r²SCAN gives bulk Si (Fd-3m) containing Ga_Si defects at a site fraction of 0.463% (2.3×10²⁰ cm⁻³) (regularly spaced neutral dopants, constrained to the pristine r2SCAN cell, no SO coupling) (remark: not checked against measurements) a folding-corrected band slope dE/dk at the Fermi surface relative to the undoped band's of 0.97, a spectral weight retained by the unfolded band at EF of 90 %, a Ga character of the band at the Fermi surface of 3.2 % and a projected weight of the undoped band on the atom to be replaced, at the Fermi surface of 0.5 %.